Calculated properties

Sn2GeC5 (P3m1); PBE; electronic density of states near the Fermi level (within about 0.4 eV): 0.153 states/eV per atom
alpha-magnesium antimonide, under biaxial strain of -1% in the (10-10) plane; PBEsol (remark: without LO-TO splitting); highest phonon wavenumber at q = 0 (without LO–TO splitting): 249 cm⁻¹